First-principles data

With PBE0-D3(BJ)//ωB97X-D3(BJ), we obtain for the gas-phase protolysis MoH2Cp2 + CH3CH(CH3)OH → MoH(CH3CH(CH3)O)Cp2 + H2 (remark: the same calculation in ωB97M-V missed its lab check on transition metals' reaction enthalpies) an enthalpy of reaction at 298 K of 35.9 kJ/mol.